Calculated properties

PBEsol on HSE06 geometries gives Ca on Al's site next to Si on Al's site in wurtzite AlN (P63mc) (charge +1, spin 1/2, about C1 symmetry, nucleus: Al with 4 N at 1.86 to 1.90 Å, 1.9 Å from the atom with the most spin, the higher in isotropic coupling's size of 2 such) (remark: the isotropic part lacks core polarization) an isotropic ²⁷Al hyperfine coupling a of -19.9 MHz and an axial ²⁷Al hyperfine coupling b (A∥ = a + 2b) of 0.44 MHz.

DD-PBE0 on HSE06 geometries gives Ca on Al's site next to Ca on Al's site in alpha-Al2O3 (R-3c) (charge -1, spin 1/2, about C1 symmetry, nucleus: Al with 6 O at 1.82 to 1.97 Å, 1.92 Å from the atom with the most spin) (remark: the isotropic part lacks core polarization) an isotropic ²⁷Al hyperfine coupling a of -19.7 MHz and an axial ²⁷Al hyperfine coupling b (A∥ = a + 2b) of 0.55 MHz.